PBEsol predicts that Sc5Au4In intermetallic (P4/mmm, #123) has an atomic volume of 19 Å³/atom.

HSE06 gives the point defect Cr_Ge in dinickel germanide (Ni2Ge) (P6_3/mmc, #194) (doped with 16.7% chromium) a spin polarisation near the Fermi level of 5.20 % and a largest on-site spin moment of 3.553 μB.

PBEsol predicts that the neutral point defect As_i in Ni5GeAs (P4/mmm, #123) (28-atom supercell) has a N(E) within ~0.4 eV of EF of 0.636 states/eV per atom.

r2SCAN+D3(BJ) gives hafnium zirconium selenide (Hf4ZrSe10) (C2/m, #12) a ΔHf of -1.6 eV/atom.

SCAN+rVV10 predicts that lithium gallium disulfide (LiGaS2) (I-42d, #122) has a directional harmonic mean hole mass ⟨1/mh*⟩⁻¹ of 0.611 m_e.

HSE06 predicts that the point defect Cd_Al in strontium aluminum arsenide (Sr3Al2As4) (C2/c, #15) (substitution level 1/8) has a calculated widest DOS gap near the Fermi level EF of 1.658 eV and a calculated energy of the lowest unoccupied state relative to the highest occupied state of 0.000 eV.

PBEsol gives the (101) face of manganese iron boride (Mn2FeB2) (P4/mbm, #127) (5.1 Å slab) a magnetic moment per atom of 1.0 μ_B/atom.

PBEsol gives niobium monoselenide (NbSe) (P-6m2, #187) a c33 of 321.4 GPa, a c44 of 115.9 GPa, a Voigt-Reuss-Hill Poisson ratio ν_VRH of 0.278, a longitudinal acoustic velocity (polycrystalline average) of 5.854 km s⁻¹, a transverse sound velocity vt of the polycrystalline aggregate of 3.249 km s⁻¹ and a Debye temperature (elastic) of 416.8 K.

HSE06 predicts that RbO4Br (Pnma, #62) has a calculated bandgap of 5.9 eV.

r2SCAN+SOC gives the point defect Bi_Se (site 1 of 3) in Cu3SbSe4 (Pmn2_1, #31) (substitution level 1/16) a N(E) within ~0.4 eV of EF of 0.429 states/eV per atom.

BEEF-vdW predicts that the point defect Ni_Si (next to 3 Hf and 6 Pt) in hafnium platinum silicide (Hf3Pt4Si4) (C2/m, #12) (substitution level 1/12) has a N(E) within ~0.4 eV of EF of 0.417 states/eV per atom.

HSE06 predicts that the neutral point defect V_Ba (11-fold site) in Ba2SiSSe3 (P2_1/m, #11) (28-atom simulation cell, with respect to the elemental phases) (remark: doubtful: it includes the strain energy of another functional's geometry) has an E_form of 7.7 eV.